DFT results

1. ZrNbC2 (space group P-6m2): r2SCAN density of states within about 0.2 eV of the Fermi energy 0.590 states/eV per atom, mean magnitude of the group velocity on the Fermi surface 3.230 10⁵ m/s